r²SCAN run on Zr2TiCN2 (space group P3m1), +1.2% shear strain between [0001] and [1-100] finished: calculated energy band gap = 0.00 eV
TASK run on NaBa2O6At (space group Fm-3m, #225) finished: conduction-band effective mass = 0.66 m₀
r²SCAN run on Ta2TiGe (space group Cmcm, #63) finished: V/N = 16.6 A^3/atom
MACE-MPA-0+D3(BJ) (machine-learned potential) run on SrCu2GeO4 (space group P3_221, #154) finished: V/N = 12.8 A^3/atom
r²SCAN run on Lu2ScAlO6 (space group C2/m), -1.5% uniaxial strain along [010] finished: min. optical phonon freq. at Γ (imag. as negative) = -61.68 cm^-1, relative permittivity ε_r (electronic contribution, averaged over directions) = 4.160, directionally averaged long-wavelength refractive index = 2.039
r²SCAN run on In6N2P3Sb (space group Pm), +1% biaxial strain in the (010) plane finished: near-Fermi-level density of states (DOS, window half-width ≈ 0.4 eV) = 0.094 states/eV per atom, strain energy per atom = 1.627 meV/atom, mean in-plane stress (negative in compression) = 1.289 GPa
MS1 run on C10H6Br2AgAt4N2 (space group P-1), at 1 GPa finished: calculated energy band gap = 0.00 eV
PET-MAD-S 1.6 (machine-learned potential) run on Ru2TaVO8 (space group Imm2, #44) finished: V/N = 10.6 A^3/atom
r²SCAN run on LaCr12 (space group I4/mmm, #139) (remark: doubtful: a missing or small moment may come from starting with too little spin, or none) finished: near-Fermi-level density of states (DOS, window half-width ≈ 0.4 eV) = 1.018 states/eV per atom
PBEsol run on Cs2CrOBr5 (space group I4mm, #107) finished: hole conductivity effective mass (directional harmonic mean) = 1.066 m₀, maximum atom-resolved spin moment = 1.099 μ_B
PBEsol run on Cu2ZnZrSe4 (space group I-42m, #121) (remark: doubtful) finished: hole conductivity effective mass (directional harmonic mean) = 1.573 m₀
r²SCAN run on Hg2SeTe (space group Cm, #8) finished: V/N = 32.5 A^3/atom
rev-vdW-DF2 run on Mo4AgGeC2 (space group P-6m2, #187) finished: ΔE_f = 0.04 eV/atom
DD-r2SCANH run on monoclinic benzene (C6H6) (space group P21/c), at 1 GPa finished: calculated energy band gap = 6.75 eV
r²SCAN run on Sc2InN (space group R-3m), +2% uniaxial strain along [0001] finished: V/N = 17.4 A^3/atom
MACE-MPA-0 (machine-learned potential) run on Ni2AgCuAl6 (space group P3m1, #156) finished: single-crystal elastic constant C44 = 59.62 GPa, Voigt-Reuss-Hill Poisson ratio ν_VRH = 0.285, polycrystalline longitudinal sound velocity = 6.116 km s⁻¹, polycrystalline shear wave velocity = 3.355 km s⁻¹, θ_D from elastic constants = 451.4 K